DFT results

Crystal & Functional & Remark & DC dielectric constant \\
\hline
amorphous Ta–Hf–O (21.7 at.% Ta, 8 at.% Hf and 70.3 at.% O) & r²SCAN & a learned potential made the glass & 20.6 \\
amorphous GeTeSe (atomic ratio Ge:Te:Se = 26:10:64) & r²SCAN & a learned potential made the glass & 9.08 \\
amorphous In–Ge–Zn–O (22.9 at.% In, 10.9 at.% Ge, 5 at.% Zn and 61.2 at.% O) & r²SCAN & a learned potential made the glass & 14.7 \\
amorphous Si–Na–O (26.3 at.% Si, 14.1 at.% Na and 59.6 at.% O) & r²SCAN & a learned potential made the glass & 5.62 \\
amorphous GeSbS (atomic ratio Ge:Sb:S = 31:33:36) & r²SCAN & a learned potential made the glass & 25.3 \\
amorphous Si–Al–B–O–N (22 at.% Si, 12.2 at.% Al, 6.5 at.% B, 33.2 at.% O and 26 at.% N) & r²SCAN & a learned potential made the glass & 6.50 \\
amorphous Ga28Si20Ge8Se44 & r²SCAN & a learned potential made the glass & 12.9 \\
amorphous GeAsSeS (atomic ratio Ge:As:Se:S = 14:7:23:56) & r²SCAN & a learned potential made the glass & 6.11 \\
amorphous Ge3As3Se4 & r²SCAN & a learned potential made the glass & 14.0 \\
amorphous Zn–Ti–Te–O (7.9 at.% Zn, 1.8 at.% Ti, 26.3 at.% Te and 64 at.% O) & r²SCAN & a learned potential made the glass & 21.1 \\
amorphous Al–Zr–Sc–O (24.6 at.% Al, 10.6 at.% Zr, 2.7 at.% Sc and 62.1 at.% O) & r²SCAN & a learned potential made the glass & 13.4 \\
amorphous Nb78Ga15Si7 oxide & r²SCAN & a learned potential made the glass & 20.0 \\